DFT results

DFT-r2SCAN run on monoclinic NaCePu₂S₄ (P2/m) finished: number of 5d electrons per cerium atom in filled states = 1.9, number of 4f electrons per cerium atom in filled states = 1.2, occupied Ce 4f band center relative to the Fermi level = -0.64 eV, number of 6d electrons per plutonium atom in filled states = 2.0, number of 5f electrons per plutonium atom in filled states = 5.5, occupied Pu 5f band center relative to the Fermi level = -0.97 eV
DFT-r2SCAN run on Zr2CrPd (P4/mmm) finished: Zr 4d PDOS at EF (states/eV/Zr atom) = 0.72, Cr 3d PDOS at EF (states/eV/Cr atom) = 0.62, Pd 4d PDOS at EF (states/eV/Pd atom) = 0.22
r2SCAN shifted to the HSE06 gap run on RbRhIO6 (P312) finished: ordinary index no at 589 nm (E ⊥ c) = 2.60, nc(589 nm) = 1.91
DFT-r2SCAN run on rhombohedral AgIn₂F₇ (R3̄m) finished: in-plane (ab) electron effective mass = 0.44 m0, electron effective mass along c = 0.42 m0
DFT-r2SCAN run on orthorhombic Ni₃Rh₂Ga₈ (Cmmm) finished: volume-normalized absorption cross section of a small nanosphere in water (400–700 nm) = 22 μm²/μm³, volume-normalized absorption cross section of a small nanosphere in water (700–1350 nm) = 4.0 μm²/μm³
DFT-r2SCAN run on tetragonal NaCuIn₂S₄ (I4̄) finished: average electron effective mass = 0.19 m0
r2SCAN shifted to the HSE06 gap run on triclinic Ag₅Br₂F₅ (P1̄) finished: index of refraction at 41° to the b-axis for a wavelength of 589 nm = 0.89, n (λ = 589 nm, E at 30° to c) = 0.93, principal refractive index at 589 nm (46° from a) = 1.87
r2SCAN+U run on CuCr2PuO8 (Cmmm) finished: D(EF) with spin-orbit interaction = 0.37 per eV per atom